Simulation summary

Q: What does r2SCAN give for La2 Y5 [C2/c, #15]?
A: The formation energy from the elements is 0.02 eV per atom.

Q: What does r2SCAN give for Au4 Zn3 [Im-3m, #229]?
A: The L* value is 95, the colour parameter a* is -3, the CIE b* is 6 and the CIELAB chroma C* is 6.